Simulation summary

At the optB88-vdW level, TiZr2Sc4O12 (space group #148) (remark: doubtful: it includes the strain energy of another functional's geometry) shows an E_mix (ref. Sc4Ti3O12 and Sc4Zr3O12, both R-3) of 20.71 meV atom⁻¹.